Calculated properties

orthorhombic Ca2MgRh2 (Immm); r²SCAN; stiffness coefficient c11: 106 GPa; stiffness coefficient c12: 68.6 GPa; stiffness coefficient c13: 40.9 GPa; stiffness coefficient c22: 132 GPa; stiffness coefficient c23: 37.3 GPa; stiffness coefficient c33: 95.4 GPa
tetragonal AgRuO4 (I-4); r²SCAN; net spin moment: 0.17 μB/atom
orthorhombic MnCr2SbO8 (Cmmm); r²SCAN; T_C: 218 K; mean-field critical temperature: 356 K; Curie-Weiss temperature θ_CW: 21 K; total magnon bandwidth W_mag: 147 meV
NiCu3Al2 (Cmmm); r²SCAN; magnitude of C_Q(Al): 1.40 MHz; highest zero-field quadrupole resonance frequency of the Al nuclei: 0.416 MHz